NiB36N36 (P3m1); r2SCAN+rVV10; mass density 2.41 g cm⁻³; decomposition energy ΔEd (compound minus competing phases) 36 meV per atom; energy of cohesion 6.89 eV atom⁻¹
Ir7Li4As6 (Im-3m); r²SCAN; mass density 11.84 g cm⁻³; decomposition energy ΔEd (compound minus competing phases) -26 meV per atom; energy of cohesion 4.83 eV atom⁻¹; density of states at the Fermi energy 0.28 per eV per atom
Re3MoHfPa (P6_3mc); r²SCAN; mass density 16.15 g cm⁻³; decomposition energy ΔEd (compound minus competing phases) 130 meV per atom; energy of cohesion 6.97 eV atom⁻¹; density of states at the Fermi energy 1.14 per eV per atom
Ba4Cu3O8 (Cmcm); r2SCAN+U+rVV10; mass density 5.89 g cm⁻³; decomposition energy ΔEd (compound minus competing phases) 20 meV per atom
WNb11B12 (Imm2); r²SCAN; mass density 8.17 g cm⁻³; decomposition energy ΔEd (compound minus competing phases) 21 meV per atom; energy of cohesion 7.15 eV atom⁻¹; density of states at the Fermi energy 0.28 per eV per atom
Nb2CsAsS2 (P-6m2); r2SCAN+rVV10; mass density 6.15 g cm⁻³; decomposition energy ΔEd (compound minus competing phases) 85 meV per atom; energy of cohesion 5.07 eV atom⁻¹; density of states at the Fermi energy 0.21 per eV per atom
RaBaO4 (C2/m); r2SCAN+rVV10; mass density 6.91 g cm⁻³; decomposition energy ΔEd (compound minus competing phases) 3 meV per atom; energy of cohesion 4.62 eV atom⁻¹
Nb4CuLa8Na3O24 (P-1); r²SCAN; mass density 6.05 g cm⁻³; decomposition energy ΔEd (compound minus competing phases) 26 meV per atom; energy of cohesion 6.51 eV atom⁻¹
Sr14K2Ge3Te9 (R3); r2SCAN+rVV10; mass density 4.61 g cm⁻³; decomposition energy ΔEd (compound minus competing phases) 43 meV per atom; energy of cohesion 3.75 eV atom⁻¹
dolomite-type MgSnB2O6; r2SCAN+rVV10; mass density 4.57 g cm⁻³; decomposition energy ΔEd (compound minus competing phases) -34 meV per atom; energy of cohesion 6.04 eV atom⁻¹
ordered Rb0.5KNa0.5Mg3SnO6 (C2/m); r²SCAN; mass density 4.48 g cm⁻³; decomposition energy ΔEd (compound minus competing phases) 65 meV per atom; energy of cohesion 4.60 eV atom⁻¹
Mn17Ge3As4 (P4mm); r²SCAN; mass density 6.45 g cm⁻³; decomposition energy ΔEd (compound minus competing phases) 59 meV per atom; energy of cohesion 3.45 eV atom⁻¹; density of states at the Fermi energy 0.54 per eV per atom
Al3F11 (P2_1/c); r²SCAN; mass density 3.17 g cm⁻³; decomposition energy ΔEd (compound minus competing phases) 11 meV per atom; energy of cohesion 4.76 eV atom⁻¹
AlNiCu2 (Pmma); r²SCAN; mass density 7.57 g cm⁻³; decomposition energy ΔEd (compound minus competing phases) 43 meV per atom; energy of cohesion 4.30 eV atom⁻¹; density of states at the Fermi energy 0.36 per eV per atom
IrPt3S4 (Cmmm); r²SCAN; mass density 10.16 g cm⁻³; decomposition energy ΔEd (compound minus competing phases) 111 meV per atom; energy of cohesion 4.90 eV atom⁻¹; density of states at the Fermi energy 0.11 per eV per atom
Rb2Ti2O5 (rubidium dititanate) (C2/m); r2SCAN+U; mass density 3.84 g cm⁻³
YbGeF6 (R-3); r²SCAN; mass density 5.05 g cm⁻³; decomposition energy ΔEd (compound minus competing phases) 99 meV per atom; energy of cohesion 4.61 eV atom⁻¹
Th3N4 (trithorium tetranitride) (R-3m); r2SCAN+rVV10; mass density 10.60 g cm⁻³; decomposition energy ΔEd (compound minus competing phases) -227 meV per atom; energy of cohesion 7.36 eV atom⁻¹ [measured: density = 10.5 g/cm³ (α)]
Zn16BeCa7Sb16 (P3m1); HSEsol; mass density 5.49 g cm⁻³; decomposition energy ΔEd (compound minus competing phases) 44 meV per atom
Pb2MgNb2O10 (P42/mnm); r²SCAN; mass density 6.99 g cm⁻³; decomposition energy ΔEd (compound minus competing phases) 65 meV per atom; energy of cohesion 5.33 eV atom⁻¹
Lu2Ge2O7 (lutetium digermanate) (C2/m), spin-restricted; r²SCAN; mass density 6.76 g cm⁻³; energy of cohesion 6.11 eV atom⁻¹
ScHf4N4 (I4/m); r²SCAN; mass density 11.66 g cm⁻³; decomposition energy ΔEd (compound minus competing phases) 77 meV per atom; energy of cohesion 7.16 eV atom⁻¹; density of states at the Fermi energy 0.32 per eV per atom
PbTlTi (Fddd); r²SCAN; mass density 10.39 g cm⁻³; energy of cohesion 3.20 eV atom⁻¹; density of states at the Fermi energy 0.582 per eV per atom
LiGaSe2 (lithium selenogallate) (P2_12_12_1); r2SCAN+rVV10; mass density 4.12 g cm⁻³; energy of cohesion 3.51 eV atom⁻¹ [measured: LiGaSe2 (Pna21): density = 4.24 g/cm³ (single crystal, calculated from X-ray cell)]
NiSe (nickel(II) selenide) (F-43m); r²SCAN; mass density 6.20 g cm⁻³; energy of cohesion 3.81 eV atom⁻¹; density of states at the Fermi energy 0.968 per eV per atom [measured: NiSe (phase not stated): density = 7.2 g/cm³ (300 K), cohesive energy = 728 kJ/mol, or 3.77 eV per atom (heats of formation)]
Th3Ba2Na3F18 (Im-3m); r2SCAN+rVV10; mass density 5.93 g cm⁻³; decomposition energy ΔEd (compound minus competing phases) 11 meV per atom; energy of cohesion 5.69 eV atom⁻¹
InRh2Ge2 (P-3m1); GGA-PBEsol; mass density 9.08 g cm⁻³; decomposition energy ΔEd (compound minus competing phases) 123 meV per atom; density of states at the Fermi energy 0.24 per eV per atom
B2AsP (P3m1); r2SCAN+rVV10; mass density 4.20 g cm⁻³; decomposition energy ΔEd (compound minus competing phases) 41 meV per atom; energy of cohesion 5.06 eV atom⁻¹
Ta2Hf4La3RbTe2O24 (P-3); r²SCAN; mass density 6.77 g cm⁻³; decomposition energy ΔEd (compound minus competing phases) 60 meV per atom; energy of cohesion 6.53 eV atom⁻¹
Na2Cd3GeO6 (C2/m); r²SCAN; mass density 6.42 g cm⁻³; decomposition energy ΔEd (compound minus competing phases) 89 meV per atom; energy of cohesion 3.69 eV atom⁻¹
AuAg2 (Cmcm); r2SCAN+D4; mass density 13.24 g cm⁻³; decomposition energy ΔEd (compound minus competing phases) 31 meV per atom; density of states at the Fermi energy 0.24 per eV per atom
HfNb3O6 (R-3); r²SCAN; mass density 6.58 g cm⁻³; decomposition energy ΔEd (compound minus competing phases) -15 meV per atom; energy of cohesion 7.16 eV atom⁻¹